Simulation summary

- LaYPt$_2$ [No. 38], (001)-plane biaxial strain: +0.8%: DFT-r2SCAN unit cell dimension a 4.560 Å, b-axis length 3.910 Å, unit cell dimension c 10.71 Å, D$_{calc}$ 10.75 g/cm³, average nearest-neighbour interatomic distance 2.941 Å, shortest Y–X distance (X in the first shell) 2.977 Å
- In$_5$NAs$_4$ [No. 44]: DFT-r2SCAN unit cell dimension a 4.153 Å, b-axis length 20.99 Å, unit cell dimension c 5.819 Å, D$_{calc}$ 5.812 g/cm³, average nearest-neighbour interatomic distance 2.458 Å, average In nearest-neighbor distance 2.386 Å